{"compound": "P–O bond cleavage in PH(O)(OCH2CH3)-OCH2CH3 via acid hydrolysis with H3O⁺ in water", "system": "associative pathway, 3 additional explicit waters, etchant concentration 1 mol/L", "method": "DLPNO-CCSD(T)/CBS//B3LYP-D4 plus ωB97M-V/SMD solvation", "remark": "this method missed its lab check; a structure keeps a stray imaginary mode; probably too high, as the hydronium must stay beside the bond", "Gibbs energy of the product complex relative to the separated reactants (25 °C) [kJ/mol]": 21.8}
{"compound": "fourth intermediate in the aqueous cleavage of the Si-N bond of Si(NHSiH3)(NH2)2-NH2 (a cluster model of silicon nitride) by H3PO4", "system": "3 further explicit waters, etchant at 1 mol/L, associative path; at this point: adduct", "method": "ωB97M-V/SMD//B3LYP-D4", "Si-N Wiberg bond order (bond to the leaving group)": 0.45, "intrinsic atomic orbital charge on the central Si [e]": 1.73, "intrinsic atomic orbital charge on the leaving N [e]": -0.75}
{"compound": "Ru interstitial in a-ZrO2", "system": "charge state q = 0, arithmetic mean over cells", "method": "DD-PBE0 on r2SCAN geometries", "remark": "not checked against measurements; a learned potential made the glass; an electronic state is unsure", "barrier to migrate 10 Å from its lowest site [eV]": 2.53}
{"compound": "gaseous BHMe2", "system": "name: dimethylborane", "method": "ωB97M-V//ωB97X-D3(BJ)", "change in the cation's energy on relaxing from the neutral's geometry [eV]": -0.96}
{"compound": "a-InGaZnO4 model prepared by cooling at 3 K/ps", "system": "O atom (neighbours Ga at 1.87 Å (which has 4 O), Zn at 2.09 Å (4 O), In at 2.15 Å (5 O), In at 2.27 Å (6 O); 2.25 Å from the defect) at an O vacancy (charge +2; the missing O was bonded to 2 In, 1 Ga and 1 Zn; nearest metals In at 2.0 Å, Zn at 2.1 Å, Ga at 2.3 Å, In at 2.8 Å and In at 2.8 Å)", "method": "LAK on r2SCAN geometries", "remark": "such values missed their lab check; a learned potential made the glass; includes a lasting rearrangement of the glass", "quadrupole coupling C_Q of ¹⁷O [MHz]": 2.92, "field-gradient asymmetry η": 0.64}
{"compound": "Sn on Hf's site in free-standing monolayer 1T-HfSe2", "method": "hybrid DFT (HSE06)", "remark": "a charge is only barely stable", "most stable charge with Fermi level in mid gap [e]": 0.00, "highest stable charge [e]": 0.00, "lowest stable charge [e]": -2}
{"compound": "amorphous InGaZnO_x (In/Ga/Zn molar ratio 1/2/1)", "system": "Zn atom (with a share of the trapped electrons; neighbours O at 1.97, 1.97 and 2.20 Å; nearest metal Zn at 2.47 Å; 3.68 Å from the defect) at interstitial H (charge -1; as a hydroxyl; nearest metals Ga at 2.5 Å, Ga at 2.6 Å, Ga at 2.6 Å, In at 2.7 Å and Ga at 3.4 Å)", "method": "r2SCAN ΔSCF", "remark": "not checked against measurements; a learned potential made the glass; metals trap two of the electrons, and in HSE06 such forms are almost never as stable as charge +1; includes a lasting rearrangement of the glass; without the cell's charged background, about 0.2 eV higher per unit of positive charge", "core-level Zn 2p binding-energy shift (relative to its element's mean in the defect-free film) [eV]": -0.33}
{"compound": "amorphous Al2O3 with 7.2 OH per nm²", "system": "reaction O-H* + HfI4 → O-HfI3* + HI, 1.11 nm² cell, gas at 10 Pa", "method": "transition-state theory on HSE06-D3(BJ)//r2SCAN+rVV10", "remark": "r2SCAN+rVV10 missed its lab check on sticking probabilities; a higher saddle may lie on the way; a lower path may exist; one patch of a glass that a learned potential made; other bonds change too; the slab has a lower form", "log10 of the reverse rate constant in s⁻¹ (250 °C)": 11.8, "log10 of the reaction probability per collision (250 °C)": 0.0}
{"compound": "reaction Cu(cyclo[CCHCHCHCH])* → Cu* + cyclo[CCHCHCHCH]* on Al-terminated θ-CuAl2(001)", "method": "harmonic transition-state theory on r2SCAN+rVV10//rev-vdW-DF2", "remark": "the same calculation in rev-vdW-DF2 missed its lab check on barriers; the surface itself rearranges; the saddle has no imaginary mode on a rigid slab", "log10 of the backward rate constant in s⁻¹ (300 °C, per site at unit coverages)": 11.2}
{"compound": "a 5-layer stack of InSe in AbbA CaaC AbbA CaaC AbbA stacking", "system": "sites lettered from the bottom, anions in capitals", "method": "r2SCAN+rVV10", "remark": "not checked against measurements", "valence band maximum relative to the vacuum above (at 0.07 of the way from Γ to K) [eV]": -5.673, "share of the valence band maximum on layer 1 from the bottom [%]": 10, "share of the valence band maximum on layer 2 from the bottom [%]": 25, "share of the valence band maximum on layer 3 from the bottom [%]": 31, "share of the valence band maximum on layer 4 from the bottom [%]": 25, "share of the valence band maximum on layer 5 from the bottom [%]": 10}
{"compound": "clean NiAl(110) slab", "system": "Si atom (in CH3Cl2Si; bonded to C and 2 Cl, and to Ni of the surface) of reacted SiMeCl3 (split into CH3Cl2Si (on Ni) and Cl (on Al and Ni)), θ = 1.08 nm⁻²", "method": "PBEsol ΔSCF on r2SCAN+rVV10 geometries", "remark": "not checked against measurements; other products may be lower", "core-level Si 2p3/2 binding-energy shift (relative to Si bonded to C and 3 Cl in gaseous SiMeCl3, after adding the adsorbate-free surface's work function) [eV]": -3.13}
{"compound": "amorphous InZnO_x (In/Zn = 1/3)", "system": "Zn atom (bonded to 4 O; 2.69 Å from the defect) (the higher in shift of 2 such) at an O vacancy holding one H (charge +1; as H on metal; the missing O was bonded to 2 In and 1 Zn; nearest metals Zn at 1.8 Å, In at 2.1 Å, Zn at 2.7 Å, In at 2.7 Å and Zn at 2.9 Å)", "method": "DFT (r2SCAN)", "remark": "not checked against measurements; a learned potential made the glass; includes a lasting rearrangement of the glass; without the cell's charged background, about 0.2 eV higher per unit of positive charge; with the core hole its sign may differ", "initial-state Zn 1s binding-energy shift (relative to its element's mean in the defect-free film) [eV]": 0.03, "initial-state Zn 1s binding-energy shift (relative to the same atom without the defect) [eV]": -0.05}
{"compound": "hydroxylated (101) face of α-cristobalite SiO2 with 4.9 OH nm⁻² present as single silanols", "system": "band of the wag of CH2 bonded to two C (one mode per cell) at the reacting site after the step O-H* + Si(nPr)Cl3 → O-Si(nPr)Cl2* + HCl, 1.6 nm² surface cell", "method": "DFT-PBEsol", "remark": "such values missed their lab check in r2SCAN+rVV10; the product may have lower forms", "harmonic wavenumber [cm-1]": 1307}
{"compound": "In-substituted m-phase HfO2 (P21/c) with an In cation fraction of 6.25% and a compensating O-vacancy fraction of 1.56%", "system": "stress-free, Hf30In2O63 SQS supercell, one configuration", "method": "DFT (LDA)", "remark": "not checked against measurements", "mean optical permittivity": 4.94}
{"compound": "gas-phase reaction Zr(OMe)3(OiPr) → ZrH(OMe)3 + Me2CO", "method": "r2SCAN-D4//ωB97M-V", "remark": "not checked against measurements; the saddle lies below the separated products", "activation enthalpy at 298 K (one step) [kJ/mol]": 171.3}
{"compound": "Ta4N3", "space_group": "I4/mmm", "system": "Al migration by the vacancy mechanism, an ordered alloy, on Ta's site, paired with a vacancy of Ta", "method": "PBEsol on r2SCAN geometries", "remark": "not checked against measurements; activation energies built on it missed their lab check", "migration barrier (within the (001) plane) [eV]": 3.79, "upper bound on the migration barrier (in all three dimensions) [eV]": 4.83, "top of the highest hop in which the guest moves (above the lowest guest-vacancy pair) [eV]": 1.79}
{"compound": "β-Si3N4(0001) surface with 6.0 NH2 and 6.0 NH groups per nm²", "system": "In atom (in C2H6In; bonded to 2 C, and to 2 N of the surface) of the adsorbed product of the step N-H* + InMe3 → N-InMe2* + CH4, θ = 0.67 nm⁻²", "method": "HSE06 ΔSCF on r2SCAN+rVV10 geometries", "remark": "not checked against measurements; the product may have lower forms", "core-level In 3d5/2 binding-energy shift (relative to In bonded to 3 C in gaseous InMe3) [eV]": -2.76}
{"compound": "c-Si (Fd-3m) at a substitutional Bi doping level of 3.9×10²⁰ cm⁻³ (atomic fraction 0.781%)", "system": "neutral dopants in a periodic supercell, undoped r2SCAN lattice parameters, without SOC", "method": "DFT (r2SCAN)", "remark": "not checked against measurements", "number of free electrons per dopant": 1}
{"compound": "splitting of chemisorbed CH3CH(CH3)NCHCNCH(CH3)CH3 into adsorbed CH3CH(CH3)NCHCNC(CH3)CH3 and a hydrogen adatom on Si-terminated NiSi2(111)", "method": "harmonic transition-state theory on optB88-vdW//rev-vdW-DF2", "remark": "the same calculation in rev-vdW-DF2 missed its lab check on barriers", "log10 of the forward rate constant in s⁻¹ (200 °C)": 7.0, "log10 of the forward rate constant in s⁻¹ (300 °C)": 8.0, "log10 of the forward rate constant in s⁻¹ (400 °C)": 8.8, "log10 of the backward rate constant in s⁻¹ (300 °C, per site at unit coverages)": 10.3}
{"compound": "gaseous Zr(NMe2)2(OiPr)2", "method": "PBE0-D3(BJ)", "dipole moment [D]": 0.29, "HOMO energy [eV]": -5.87, "calculated HOMO-LUMO gap [eV]": 5.58, "zero-point energy [kJ/mol]": 939.5, "standard entropy at 298 K [J/(mol K)]": 684, "harmonic wavenumber of the strongest infrared band [cm-1]": 1199}
{"compound": "alpha-GeSe", "system": "P_Ge, under the most favourable growth conditions for the dopant, Δμ_P = -0.06 eV and Δμ_Ge = 0 eV relative to the elemental phases", "method": "r2SCAN+rVV10 with HSE06 band edges", "remark": "not checked against measurements", "formation energy with Fermi level at valence band top (charge +1) [eV]": 0.52, "formation energy with Fermi level at valence band top (charge 0) [eV]": 1.57, "formation energy with Fermi level at valence band top (charge -1) [eV]": 2.28, "formation energy with Fermi level in mid gap [eV]": 1.20}
{"compound": "gas-phase dissociative electron attachment e⁻ + PGMEA → CH3OCH2CHCH3⁻ (as loosely held pieces) + OAc", "system": "parent molecule: 1-methoxy-2-propyl acetate", "method": "ωB97M-V//ωB97X-D3(BJ)", "remark": "not checked against measurements", "thermochemical threshold energy at 0 K [eV]": 2.76}
{"compound": "aqueous cleavage of the Si-B bond of SiH2(OH)-BH3⁻ (a cluster model of boron-doped silicon) by HF2⁻", "system": "direct reaction in 1 M etchant without forming an adduct, 3 extra explicit solvent waters", "method": "PBE0-D3(BJ)/SMD//B3LYP-D4", "remark": "this method missed its lab check; continuum solvation is poor at so high a charge", "Gibbs energy of the reactant complex relative to the separated reactants (25 °C) [kJ/mol]": 23.6, "Gibbs energy of the first transition state relative to the separated reactants (H transfer, 25 °C) [kJ/mol]": 107.8, "Gibbs energy of the intermediate relative to the separated reactants (with the bond whole, 25 °C) [kJ/mol]": 57.0, "Gibbs energy of the second transition state relative to the separated reactants (Si-F forms and Si-B breaks, 25 °C) [kJ/mol]": 65.9, "Gibbs energy of the product complex relative to the separated reactants (25 °C) [kJ/mol]": -74.2}
{"compound": "oxygen vacancy near the GeO2/Ge(001) interface", "system": "5.1 Å into the amorphous GeO2 from interface 2, total charge 0, reaction: Ge-Ge + H2 → Ge-H + H-Ge", "method": "DFT (r2SCAN)", "remark": "one path at one site in one model; may include a change elsewhere in the stack; only H's modes are counted; not checked against measurements", "zero-point correction to the forward barrier (with hydrogen) [eV]": 0.030, "zero-point correction to the forward barrier (with deuterium) [eV]": 0.021, "zero-point correction to the reverse barrier (with hydrogen) [eV]": -0.059, "zero-point correction to the reverse barrier (with deuterium) [eV]": -0.042, "zero-point correction to the reaction energy (with hydrogen) [eV]": 0.089, "zero-point correction to the reaction energy (with deuterium) [eV]": 0.063}
{"compound": "addition RuO4(g) + SiH2Cl2(g) → RuO3(SiH2ClO)Cl(g)", "method": "ωB97M-V//ωB97X-D3(BJ)", "remark": "not checked against measurements; a species has a lower, rearranged form", "reaction enthalpy at 298 K [kJ/mol]": 84.9, "Gibbs energy of reaction at 100 °C and 1 bar [kJ/mol]": 137.5, "Gibbs energy of reaction at 200 °C and 1 bar [kJ/mol]": 152.4, "Gibbs energy of reaction at 300 °C and 1 bar [kJ/mol]": 167.1, "Gibbs energy of reaction at 400 °C and 1 bar [kJ/mol]": 181.8}
{"compound": "the gas-phase ion-pair formation e⁻ + SnPhCl3 → SnCl3⁻ + Ph⁺ + e⁻", "method": "B2GP-PLYP-D3(BJ)//ωB97X-D3(BJ)", "remark": "not checked against measurements", "thermochemical threshold energy at 0 K [eV]": 7.41}
{"compound": "hydroxylated m-ZrO2(-111) with 4.5 bridging OH/nm²", "system": "bis(ethylbenzene)molybdenum adsorbed, surface cell area 1.33 nm²", "method": "transition-state theory on optB88-vdW//r2SCAN+rVV10", "remark": "not checked against measurements", "Arrhenius activation energy of molecular desorption (250 °C) [eV]": 1.14, "log10 of the rate constant of molecular desorption in s⁻¹ (150 °C)": 4.9, "log10 of the rate constant of molecular desorption in s⁻¹ (250 °C)": 7.6, "log10 of the rate constant of molecular desorption in s⁻¹ (350 °C)": 9.3, "log10 of the rate constant of molecular desorption in s⁻¹ (450 °C)": 10.6}
{"compound": "Ag", "space_group": "Fm-3m", "system": "niobium on a silver site at a coherent twin boundary (CTB) on (111)", "method": "DFT (r2SCAN)", "remark": "this method missed its lab check", "change in the fault energy per 1% of sites (estimated for a dilute random solution) [mJ/m²]": 1.4}
{"compound": "the gas-phase ion-pair formation e⁻ + ZrO(OH) → ZrO⁺ + OH⁻ + e⁻", "method": "ωB97M-V//ωB97X-D3(BJ)", "remark": "not checked against measurements", "thermochemical threshold energy at 0 K [eV]": 10.08}
{"compound": "GaN", "system": "N_i, energetically preferred configuration in each charge state", "method": "hybrid DFT (HSE06)", "remark": "not checked against measurements", "change in formation energy at a hydrostatic volume change of -1.5% (charge 0) [meV]": 228, "change in formation energy at a hydrostatic volume change of +1.5% (charge 0) [meV]": -221, "change in formation energy at -2% biaxial strain in the (001) plane (charge 0) [meV]": 552, "change in formation energy at +2% biaxial strain in the (001) plane (charge 0) [meV]": -566, "change in formation energy at -1% strain under uniaxial stress along [100] in the most favourable orientation (charge 0) [meV]": 31, "change in formation energy at +1% strain under uniaxial stress along [100] in the most favourable orientation (charge 0) [meV]": -136}
{"compound": "Ge(001)-2×1, otherwise covered with H, at −1.5% in-plane strain", "system": "reaction Cl* + H* → HCl(g) (recombinative desorption) at the two atoms of one dimer (Ge-Cl and Ge-H), 2.48 nm² supercell", "method": "HSE06-D3(BJ)//r2SCAN+rVV10 with a ωB97M-V cluster correction", "remark": "not checked against measurements", "reaction energy (to the separated products) [eV]": 2.15, "reaction energy (to the adsorbed products, before desorption) [eV]": 1.85, "desorption energy of the gaseous product [eV]": 0.30}
{"compound": "gaseous AlMe2(SiMe3)", "system": "name: dimethyl(trimethylsilyl)aluminium", "method": "B2GP-PLYP-D3(BJ)//ωB97X-D3(BJ)", "remark": "not checked against measurements", "vertical ionization energy [eV]": 8.22, "adiabatic ionization energy [eV]": 7.41, "adiabatic electron affinity [eV]": 0.24, "anion vertical detachment energy [eV]": 0.91}